Calculated properties

We ran PBEsol on In$_{2}$TiZn [No. 123] (remark: doubtful: differences from other cells or methods may come from unequal k-meshes, smearings or other settings) and found that its elastic stiffness c44 is 53.67 GPa.